Simulation summary

Ba2TiAs3 (Cmcm), (100) surface, ending in BaAs over TiAs; r2SCAN+rVV10; surface energy 0.78 J/m²
Mg2TeSe (I-42d), F on Se's site, in the growth that favours it most; r2SCAN+rVV10 with HSE06 band edges; formation energy with Fermi level in mid gap 1.17 eV
monoclinic ZrO2 (P21/c, monoclinic), vacancy–vacancy defect pair (v_O–v_Zr); r2SCAN meta-GGA; lowest energy found relative to the nearest pair (charge -2, 5.02 Å apart) 1.75 eV
wurtzite AlN (P63mc), Ge on Al's site next to interstitial N; HSE06 hybrid DFT; binding energy (positive if they attract) (Ge_Al(+1) + N_i(+1) → Ge_Al–N_i(+2)) -0.86 eV; binding energy (positive if they attract) (Ge_Al(+1) + N_i(0) → Ge_Al–N_i(+1)) 0.02 eV; binding energy (positive if they attract) (Ge_Al(+1) + N_i(-1) → Ge_Al–N_i(0)) 0.82 eV; binding energy (positive if they attract) (Ge_Al(-1) + N_i(-1) → Ge_Al–N_i(-2)) 1.30 eV
RbCON4H (P-1, triclinic), (001) surface plane, terminated by O over C, from the bulk band edges; r2SCAN meta-GGA; electron affinity 1.39 eV
Ho2Si4CN6 (P21/c, monoclinic), C antisite on the Si site (C_Si), 4e site at (0.5, 0.52, 0.25), most favorable growth conditions for the defect; r2SCAN with HSE06 band edges; formation energy with Fermi level in mid gap 3.71 eV
CsPrS2 (R-3m, rhombohedral), missing Pr atom (v_Pr); r2SCAN+rVV10 with HSE06 band edges (remark: further charges may be stable; 4f levels left out); transition level above valence band (+3/+1) 0.66 eV; transition level below conduction band (+3/+1) 2.35 eV; transition level above valence band (+1/-2) 1.30 eV; transition level below conduction band (+1/-2) 1.71 eV; transition level above valence band (-2/-3) 1.49 eV; transition level below conduction band (-2/-3) 1.52 eV
HfO2 (Pca21), Mg on Hf's site next to Si on Hf's site; PBE0 (remark: the host may rearrange around Mg_Hf–Si_Hf(0); the host may rearrange around Mg_Hf(0)); binding energy (positive if they attract) (Mg_Hf(0) + Si_Hf(0) → Mg_Hf–Si_Hf(0)) 1.68 eV
Sr2Zn2As3 (C2/m, monoclinic), Ge substitutional on As (Ge_As), Wyckoff position 4i (0.11, 0, 0.96), at the chemical potential limit that most favours the defect; r2SCAN with HSE06 band edges; formation energy with Fermi level in mid gap 1.10 eV
BaVSi2O7 (I4/m, tetragonal); r2SCAN+U; volume 13.0 Å³ per atom
Ag2HgSnTe2S2 (C2, monoclinic), N substitutional on Te (N_Te), defect formation energy minimized over growth conditions; r2SCAN+rVV10 with HSE06 band edges; formation energy with Fermi level in mid gap 3.62 eV
Cu3Sn (Cmcm, orthorhombic), neutral missing Sn atom (v_Sn), Sn-rich growth conditions, 4c site at fractional coordinates (0, 0.92, 0.25); r2SCAN meta-GGA (remark: ends as Cu on Sn's site beside a vacancy of Cu); formation energy 0.77 eV